Calculated properties

crystal	system	theory	aluminum-27 nuclear quadrupole coupling eQV_zz/h [MHz]	spin density integrated over the atom's Voronoi cell [electrons]
AlN (aluminum nitride)	osmium-on-aluminum substitution, charge 0, spin 1/2, about Cs symmetry, nucleus: Al with 4 N at 1.88 to 1.91 Å, 3.25 Å from the atom with the most spin	DD-PBE0 on HSE06 geometries	3.26	0.004